Simulation summary

K2Zr(AsO4)2 [P-3] by r2SCAN shifted to the HSE06 gap → direct absorption onset at α = 1 μm⁻¹ 6.25 eV, theoretical offset of the absorption onset above the band gap 0.05 eV, direct absorption onset at α = 10 μm⁻¹ 6.67 eV, 589 nm absorption coefficient due to k-conserving transitions 0.00 per μm, η_max of an ideal 0.5 μm thick solar cell (direct transitions only) 0.0 %
BeBiCl₆Cs [P3] by r2SCAN shifted to the HSE06 gap + SOC → direct absorption onset at α = 1 μm⁻¹ 4.30 eV, theoretical offset of the absorption onset above the band gap 0.18 eV, direct absorption onset at α = 10 μm⁻¹ 4.35 eV, 589 nm absorption coefficient due to k-conserving transitions 0.00 per μm, η_max of an ideal 0.5 μm thick solar cell (direct transitions only) 0.0 %